[HISS] monoclinic HfO2, Se_O defect, O site with Hf coordination number 4 and average bond distance 2.20 Å, supercell moment 0 μB for charge +6, 1 μB for charge +5, metastable atomic arrangement for charge +6 (remark: it has rearranged away from the named sites; one charge is never the lowest (negative U); an unsure charge correction; such values missed their lab check): vertical emission energy if radiative (electron capture at charge +6) = 2.06 eV
[DD-r²SCAN] α-quartz SiO2, Au_i defect, spin-polarized, total moment 1 μB at charge state 0 and 0 μB at charge state -1, not the lowest-energy structure but a metastable one at charge state 0 (remark: one charge is never the lowest (negative U); such values missed their lab check): vertical emission energy if radiative (electron capture at charge 0) = 4.59 eV, vertical photoionization energy (electron release from charge -1) = 6.73 eV, vertical emission energy if radiative (hole capture at charge -1) = 3.85 eV, vertical photoionization energy (hole release from charge 0) = 5.99 eV
[r2SCAN] wurtzite AlN in P63mc, Ru on Al's site, net spin 1 μB at charge 0 and 2 μB at charge -1 (remark: the spin is unsure; such energies were too low in their lab check): vertical emission energy if radiative (electron capture at charge 0) = 1.20 eV, vertical photoionization energy (electron release from charge -1) = 2.52 eV, vertical emission energy if radiative (hole capture at charge -1) = 2.38 eV, vertical photoionization energy (hole release from charge 0) = 3.71 eV
[HISS] Si, (Ag_Si–H_i) defect complex, spin-polarized, total moment 1 μB at charge state +1 and 2 μB at charge state 0 (remark: the spin is unsure; such values missed their lab check): vertical emission energy if radiative (electron capture at charge +1) = 1.02 eV, vertical photoionization energy (electron release from charge 0) = 1.27 eV, vertical emission energy if radiative (hole capture at charge 0) = 0.15 eV, vertical photoionization energy (hole release from charge +1) = 0.40 eV
[HISS] wurtzite GaN in P63mc, Zn on Ga's site, net spin 1 μB at charge 0 and 0 μB at charge -1 (remark: such values missed their lab check): vertical emission energy if radiative (electron capture at charge 0) = 2.46 eV, vertical photoionization energy (hole release from charge 0) = 1.60 eV
[HISS] 4H-SiC in P63mc, No. 186, Fe_i defect, spin-polarized, total moment 3 μB at charge state +1 and 2 μB at charge state 0, not the lowest-energy structure but a metastable one at charge state +1 (remark: such values missed their lab check): vertical emission energy if radiative (electron capture at charge +1) = 1.15 eV, vertical photoionization energy (electron release from charge 0) = 2.00 eV, vertical emission energy if radiative (hole capture at charge 0) = 1.68 eV, vertical photoionization energy (hole release from charge +1) = 2.53 eV
[DD-r²SCAN] C in Fd-3m, No. 227, As_C defect, spin-polarized, total moment 0 μB at charge state +1 and 1 μB at charge state 0 (remark: such values missed their lab check): vertical emission energy if radiative (electron capture at charge +1) = 0.24 eV, vertical photoionization energy (electron release from charge 0) = 0.51 eV, vertical emission energy if radiative (hole capture at charge 0) = 5.08 eV, vertical photoionization energy (hole release from charge +1) = 5.34 eV
[HISS] beta-Si3N4 in P63/m, Si on N's site next to a vacancy of N, on the N site with 3 Si neighbours at a mean 1.74 Å and the N site with 3 Si neighbours at a mean 1.74 Å, net spin 0 μB at charge 0 and 1 μB at charge -1, in a metastable form at charge 0 (remark: one charge is never the lowest (negative U); such values missed their lab check): vertical emission energy if radiative (electron capture at charge 0) = 2.37 eV, vertical photoionization energy (electron release from charge -1) = 3.98 eV, vertical emission energy if radiative (hole capture at charge -1) = 2.65 eV, vertical photoionization energy (hole release from charge 0) = 4.25 eV
[DD-r²SCAN] monoclinic ZrO2, Al_Zr defect, spin-polarized, total moment 2 μB at charge state +1 and 1 μB at charge state 0 (remark: the same atoms are lower as another defect; such values missed their lab check): vertical emission energy if radiative (electron capture at charge +1) = 3.75 eV